Simulation summary

With TASK, we obtain for SiC [Cm] a calculated band gap of 0.0 eV. Experiment gives SiC (4H, P63mc) a band gap of 3.2 eV (indirect).
Calculations on orthorhombic ordered In2S2Te0.5Se0.5 [#44] with DFT (LDA) yield a calculated band gap of 1.3 eV.
Calculations on tetragonal LaCu2GaGe [#107] (with the lattice vectors of LaRh2GaGe) with hybrid DFT (HSE06) yield a calculated band gap of 0.0 eV.
With DFT (r2SCAN), we obtain for orthorhombic MoIr5 [#65] (under 12 GPa) a calculated band gap of 0.0 eV.